Computed values

Calculations on Ca$_3$ScAu$_4$ (P4/mmm, tetragonal) (under biaxial strain of -4.5% in the (001) plane, other dimensions fixed) with PET-MAD-S 1.6 (machine-learned potential) yield a strain energy E$_s$ of 42.72 meV per atom and a half-trace of the in-plane stress tensor (compression negative) of -7.425 GPa.